We ran SevenNet-0 (machine-learned potential) on Cu$_2$GaAlO$_4$ in P$\bar{3}$m1 and found that its minimum optical phonon frequency ω$_{min}$ at the Γ point (imaginary modes negative) is 51.21 1/cm.
When fluorite-type HgF$_2$ (pressurized to 10 GPa) is calculated with DFT (PBEsol), the minimum optical phonon frequency ω$_{min}$ at the Γ point (imaginary modes negative) is 244.2 1/cm.
We ran SevenNet-l3i5 (machine-learned potential) on FeYAsS in P4/nmm (remark: doubtful: it relaxed to a cell whose proportions differ from the given one's by over 8%) and found that its minimum optical phonon frequency ω$_{min}$ at the Γ point (imaginary modes negative) is -74.12 1/cm.
When GeSi$_3$ in Fmm2 is calculated with GFN1-xTB (tight binding), the minimum optical phonon frequency ω$_{min}$ at the Γ point (imaginary modes negative) is 101.1 1/cm.
When Hg$_5$S$_3$Se$_2$ in R3m is calculated with PET-MAD-S 1.6 (machine-learned potential), the minimum optical phonon frequency ω$_{min}$ at the Γ point (imaginary modes negative) is 16.42 1/cm.
When wurtzite ZnSe is calculated with DFT (PBE), the minimum optical phonon frequency ω$_{min}$ at the Γ point (imaginary modes negative) is 52.65 1/cm.
When NaBiO$_3$ in R3c (initial structure: R3c) is calculated with SevenNet-0 (machine-learned potential), the minimum optical phonon frequency ω$_{min}$ at the Γ point (imaginary modes negative) is 134.0 1/cm.
We ran PBEsol+D3(BJ) on a 2D sheet of BSb and found that its minimum optical phonon frequency ω$_{min}$ at the Γ point (imaginary modes negative) is 113.9 1/cm.